Simulation summary

| compound | symmetry | system | method | result |
|---|---|---|---|---|
| PdAg3 | Pmmn, orthorhombic | (100)-oriented surface, 11.6 Å film | HSE06 | electronic density of states near the Fermi level (within about 0.2 eV) 0.208 states/eV per atom |
| Sc3Pd2 | P4/mbm, tetragonal | (100)-oriented surface, 7.3 Å film | PBEsol | electron work function 3.67 eV |